ErNb4C5 (R-3m) by isotropic Eliashberg theory in r²SCAN -> isotropic Migdal–Eliashberg critical temperature 16.4 K